Simulation summary

Formula; Symmetry; Theory; Mean Bader charge on hafnium atoms [e]; Mean Bader charge on iron atoms [e]; Mean Bader charge on silicon atoms [e]
Fe3Hf2Si4; Cmce, No. 64; r²SCAN; 1.58; -0.45; -0.45